At the r2SCAN on HSE06 geometries level, a nearest-neighbor Va(O)–Va(O) pair in θ-aluminium oxide (charge +1, spin 1/2, on the O site with 3 Al at a mean 1.83 Å and the O site with 3 Al at a mean 1.79 Å, about C1 symmetry, nucleus: Al with 5 O at 1.84 to 1.98 Å, 3.32 Å from the atom with the most spin) (remark: this charge is never the stable one; the isotropic part lacks core polarization) shows an isotropic ²⁷Al hyperfine coupling a of 79.9 MHz and an axial ²⁷Al hyperfine coupling b (A∥ = a + 2b) of 7.52 MHz.

According to PBEsol on HSE06 geometries, a nearest-neighbor B(Al)–C(N) pair in 2H-aluminium nitride (charge 0, spin 1/2, about C1 symmetry, nucleus: Al with 3 N at 1.87 to 1.91 Å and 1 C at 2.02 Å, 2.02 Å from the atom with the most spin) (remark: the isotropic part lacks core polarization) has an isotropic ²⁷Al hyperfine coupling a of 1.00 MHz and an axial ²⁷Al hyperfine coupling b (A∥ = a + 2b) of 5.69 MHz.